Simulation summary

r2SCAN predicts that ordered PbS₀.₂Se₀.₆Te₀.₂ (space group No. 8) has a length of lattice vector a of 14.53 Å, a unit-cell edge length b of 4.388 Å and a lattice parameter c of 10.77 Å. r2SCAN predicts that MgTiZn (space group No. 129) has a length of lattice vector a of 3.182 Å, a lattice parameter c of 10.37 Å, a calculated density of 4.352 g/cc, a mean nearest-neighbor separation of 2.746 Å and a smallest interatomic separation of 2.705 Å.